crystal & space group & system & functional & result \\
\hline
tetragonal Zr-Hf-Co compound ZrHf4Co & P4/mmm & -1.2% uniaxial strain along [001] & PBEsol & density of states within about 0.2 eV of the Fermi energy 1.051 states/eV per atom; total energy per atom referenced to zero strain 0.672 meV atom⁻¹; axial stress under uniaxial loading (tensile positive) -1.086 GPa \\
monoclinic Ru-Ni-Cu compound RuNi2Cu3 & Pm & +1% biaxial strain in the (010) plane & HSEsol & density of states within about 0.2 eV of the Fermi energy 0.494 states/eV per atom \\